Simulation summary

rev-vdW-DF2 run on a-SiO2 surface at a coverage of 4.1 OH/nm², band of the C-C stretch of CH3 bonded to C (mixed with the rock of CH3 bonded to C; one mode per cell) at the reacting site before the step O-H* + O-Ru(EtCp)* → (O)2Ru* + EtCpH (earlier: Ru(EtCp)(dmpd) binds at O-H and loses dmpd as Hdmpd; dmpd = 2,4-dimethylpentadienyl), 1.5 nm² cell (remark: such values missed their lab check in r2SCAN+rVV10; one small patch, and a learned potential made the glass) finished: harmonic wavenumber = 964 cm-1